Computed values

* 2H-Si: mBJ me* 0.30 m0 [experiment: Si (phase not stated): electron mass 0.19 m_e (smallest effective mass)]
* Sn8NiCu (C222, #21): PET-OMat-S (machine-learned potential) (remark: without LO-TO splitting) top zone-centre optical mode 173 cm⁻¹
* O (C2/c): rVV10 ΔE relative to Cmcm 120.1 meV/atom
* Fe3MgO4 (Pm-3m, #221), 120° spin configuration: WC electronic density of states near the Fermi level (within about 0.2 eV) 0.876 states/eV per atom, highest spin moment of any atom 3.333 μ_B, energy relative to the FM-initialized state 169.7 meV per Fe atom
* Sr2SnO4 (P21/c), +1.6% uniaxial strain along [010]: DFT (PBEsol) V/N 16.4 A^3/atom
* MgPb3S4 (Cmmm, #65): MACE-MPA-0 (machine-learned potential) shear modulus (VRH average) 25.19 GPa, polycrystalline Young's modulus (Hill) 65.32 GPa, Poisson's ratio from the Hill-averaged bulk and shear moduli 0.296, isotropic aggregate VP 3.682 km/s, speed of sound (shear waves, polycrystal) 1.980 km/s, elastic-constant Debye temperature TD 225.1 K
* Ti3WAl2 (P4/mmm): HSE06 hybrid DFT electronic density of states near the Fermi level (within about 0.2 eV) 0.323 states/eV per atom
* MgCd5Se4Te2 (P3m1, #156), uniaxial strain ∥ [11-20]: +1.6%, transverse dimensions constant: HSE06 hybrid DFT calculated band gap 1.03 eV
* C6F4Cl2 (P2_1/c, #14): PET-MAD-S 1.6+D3(BJ) (machine-learned potential) lowest zone-center optical phonon frequency (negative if imaginary) 23.74 cm⁻¹
* Al2Ga3N4Sb (Cm, #8): PET-OMat-S (machine-learned potential) B0 123 GPa
* Sn8PdNiLa4 (Cm, #8): r2SCAN meta-GGA crystal density 7.365 g/cm³, mean nearest-neighbor separation 2.839 Å, lattice parameter a 9.142 Å, b-axis length 9.074 Å, lattice parameter c 9.362 Å, conventional unit-cell parameter β 104.1 deg
* Pt2Rh3Fe2 (C2/m, #12), same cell size and shape as Ir2Rh3Pt2: r2SCAN meta-GGA net spin moment 1.33 μB per atom